Simulation summary

Rh2MoTi3 (space group P-3m1, No. 164) was studied in BEEF-vdW, where its electronic DOS in a window of about ±0.4 eV centered on the Fermi energy equals 0.583 states/eV per atom. Within DFT (LDA), In7PBi4Sb2 (space group R3m) (remark: doubtful: it includes the strain energy of another functional's geometry) is found to have a heat of formation of -0.02 eV/atom.